{"compound": "Ge7Si5", "space_group": "R3", "method": "DFT-PBEsol", "computed smallest direct gap [eV]": 0.329}